Computed values

Calculations on the product complex of the vapor-phase ligand redistribution SiHCl3 + In(CH3)3 → SiHCl2CH3 + In(CH3)2Cl (singlet state) with ωB97X-D3(BJ) yield a separation of the indium and chlorine atoms between which the reaction forms a bond of 2.40 Å and an In-Cl Mayer bond order (bond formed by the reaction) of 0.80.

Calculations on gaseous InCl2(iPr-amd) (name: dichloro(N,N'-diisopropylacetamidinato)indium) with ωB97X-D3(BJ) yield a central atom–ligand distance d(In–Cl) of 2.320 Å, a central atom–ligand distance d(In–N) of 2.152 Å, a θ_Cl-In-Cl of 116 deg, a min ∠Cl-In-N of 116 deg, a maximum Cl–In–N valence angle of 118 deg and a θ_N-In-N of 62 deg.

With ωB97X-D3(BJ), we obtain for the homogeneous gas reaction InCl3 + SiHCl → In(SiHCl2)Cl2 (bond insertion) a bond length r(In–Cl) (reactant 1, reacting bond) of 2.28 Å, a Mayer bond order of the reacting In-Cl bond in the first reactant of 1.06 and a Hirshfeld charge of In in the first reactant of 0.67 e.